First-principles data

Compound; Symmetry; Functional; E_onset (direct absorption, α = 1/μm) [eV]; Calculated absorption onset energy minus bandgap [eV]; E_onset (direct absorption, α = 10/μm) [eV]; Optical absorption coefficient for vertical transitions at a wavelength of 589 nm [per μm]; η_max of an ideal 0.5 μm thick solar cell (direct transitions only) [%]
orthorhombic KBrO4; Pnma; r2SCAN shifted to the HSE06 gap; 6.25; 0.62; 6.76; 0.00; 0.0
monoclinic C5H4O2N2; P2_1/m; r2SCAN+rVV10 shifted to the HSE06 gap; 4.36; 0.03; 5.25; 0.00; 0.0
CaC2O2N2; R3c; r2SCAN shifted to the HSE06 gap; 5.58; 0.35; 6.08; 0.00; 0.0
(C12H14N2)Br2; P-1; r2SCAN+rVV10 shifted to the HSE06 gap; 3.31; 0.08; 3.48; 0.00; 2.3